DFT results

cadmium zinc telluride CdZnTe2 (I-42d, No. 122), substitutional arsenic impurity at the tellurium site by the study of a defect (r²SCAN+rVV10, against HSE06's band edges) → E_form (mid-gap Fermi level, growth conditions favoring the defect) 0.20 eV
Cu2ZnGeTe3S (Cm, No. 8), chlorine at an interstitial site by the study of a defect (r²SCAN+rVV10, against HSE06's band edges) → E_form (mid-gap Fermi level, growth conditions favoring the defect) 2.22 eV, energy to form the interstitial from its elemental reservoir at a mid-gap Fermi level 0.74 eV
SnGe7Te8 (R3m, No. 160), substitutional nitrogen impurity at the tellurium site by the study of a defect (r²SCAN+rVV10, against HSE06's band edges) → E_form (mid-gap Fermi level, growth conditions favoring the defect) 2.43 eV
SnGeTe2 (Pm, No. 6), substitutional lithium impurity at the tin site by the study of a defect (r²SCAN+rVV10, against HSE06's band edges) → E_form (mid-gap Fermi level, growth conditions favoring the defect) -0.51 eV, formation energy of the defect on its preferred site (Fermi level at midgap, most favourable chemical potentials) -0.51 eV
indium gallium oxide In3GaO6 (Ia-3, No. 206), nitrogen at an interstitial site by the study of a defect (r²SCAN, against HSE06's band edges) → E_form (mid-gap Fermi level, growth conditions favoring the defect) 4.30 eV, energy to form the interstitial from its elemental reservoir at a mid-gap Fermi level 3.27 eV
lanthanum bismuth oxide La4Bi2O9 (P1, No. 1), substitutional lead impurity at the bismuth site by the study of a defect (r²SCAN, against HSE06's band edges, with one trapped carrier's self-interaction removed) → E_form (mid-gap Fermi level, growth conditions favoring the defect) -0.03 eV
scandium sulfide Sc2S3 (Fddd, No. 70), substitutional beryllium impurity at the scandium site by the study of a defect (r²SCAN, against HSE06's band edges) → E_form (mid-gap Fermi level, growth conditions favoring the defect) 1.43 eV
Zn2SiO4 (Pbca), Al on Si's site by the study of a defect (r²SCAN, against HSE06's band edges, with one trapped carrier's self-interaction removed) → E_form (mid-gap Fermi level, growth conditions favoring the defect) 1.61 eV
hafnium zirconium oxide HfZrO4 (P21/c, No. 14), substitutional magnesium impurity at the zirconium site by the study of a defect (r²SCAN, against HSE06's band edges, with one trapped carrier's self-interaction removed) → E_form (mid-gap Fermi level, growth conditions favoring the defect) -0.43 eV
Cu2MgSnTe4 (I-42m), interstitial Mg by the study of a defect (r²SCAN+rVV10, against HSE06's band edges) → E_form (mid-gap Fermi level, growth conditions favoring the defect) 2.01 eV, energy to form the interstitial from its elemental reservoir at a mid-gap Fermi level 0.17 eV
CuGe12Si16P3 (P1, No. 1), carbon at an interstitial site by the study of a defect (r²SCAN, against HSE06's band edges) → E_form (mid-gap Fermi level, growth conditions favoring the defect) 3.15 eV, energy to form the interstitial from its elemental reservoir at a mid-gap Fermi level 2.55 eV
Mg2Si (Fm-3m), interstitial Co by the study of a defect (r²SCAN, against HSE06's band edges) → E_form (mid-gap Fermi level, growth conditions favoring the defect) 1.36 eV, energy to form the interstitial from its elemental reservoir at a mid-gap Fermi level 1.01 eV
La3Sc5O12 (Ia-3d), Ag on Sc's site by the study of a defect (r²SCAN, against HSE06's band edges) → E_form (mid-gap Fermi level, growth conditions favoring the defect) 0.97 eV
DyCuOSe (P4/nmm, No. 129), substitutional nickel impurity at the copper site by the study of a defect (r²SCAN, against HSE06's band edges) → E_form (mid-gap Fermi level, growth conditions favoring the defect) 0.76 eV
iridium silicide Ir3Si5 (P21/c, No. 14), neon at an interstitial site by the study of a defect (r²SCAN, against HSE06's band edges) → E_form (mid-gap Fermi level, growth conditions favoring the defect) 4.41 eV, energy to form the interstitial from its elemental reservoir at a mid-gap Fermi level 4.41 eV
orthorhombic CaZrO3 (Pnma, No. 62), magnesium at an interstitial site by the study of a defect (r²SCAN, against HSE06's band edges, with one trapped carrier's self-interaction removed) → E_form (mid-gap Fermi level, growth conditions favoring the defect) -0.16 eV, energy to form the interstitial from its elemental reservoir at a mid-gap Fermi level -0.43 eV